compound, space group, case, theory, remark, result
hexagonal Pt2Te, "P63/mmc, No. 194", "(0001) surface, 13.0 Å film", r²SCAN, -, electron work function 4.9 eV
monoclinic BaSr3Cu2, "C2/m, No. 12", -, PET-OMat-S (machine-learned potential), -, bulk modulus B0 15 GPa
monoclinic SrSn2Te3, "C2/m, No. 12", "(010) surface, 20.5 Å film", HISS, -, valence band maximum below the vacuum level 5.2 eV
rhombohedral HgMgTe2, "R3m, No. 160", "(11-20) surface, 6.9 Å film", PET-OMAD-S (machine-learned potential), -, surface energy per unit area 0.3 J/m²
betaII-lithium manganese silicate, -, "Fe_Mn, 1 in 4", r²SCAN+rVV10, -, total magnetic moment per cell 19 μB; largest local spin magnetic moment μ_spin 4.219 μB
tetragonal Cd2HgS2Te, "I-4m2, No. 119", "(100) surface, 10.8 Å film", GGA-PBEsol, -, computed Eg (direct) 0.762 eV
Zr2PtGa2, P4/mbm, "neutral Zr-on-Ga antisite, 30-atom cell", r²SCAN, -, D(E) averaged from about 0.4 eV below to about 0.4 eV above EF 0.451 states/eV per atom
MnIr2Al4, -, "(0001) film, about 13 Å thick (on the ordered crystal's own axes), with In for the outermost Al", r²SCAN, -, D(E) averaged from about 0.2 eV below to about 0.2 eV above EF 0.369 states/eV per atom; spin polarisation in the vicinity of the Fermi level -38.30 %; largest local spin magnetic moment μ_spin 3.582 μB
tetragonal SrRhNiSb2, "P4/nmm, No. 129", "(100) surface, 6.7 Å film", r²SCAN, -, D(E) averaged from about 0.2 eV below to about 0.2 eV above EF 0.532 states/eV per atom
trigonal AuAg2In, "P-3m1, No. 164", "(11-20) surface, 9.1 Å film", HSE, -, electron work function 4.2 eV
tetragonal Cs6KNaS4, "I-42m, No. 121", -, GGA-PBEsol, -, computed VBM–CBM gap 1.8 eV
W2Mo3S9Se, -, "neutral V_S (site 6 of 9) in a sheet, 30-atom cell", HISS, doubtful, valence band maximum below the vacuum level 6.2 eV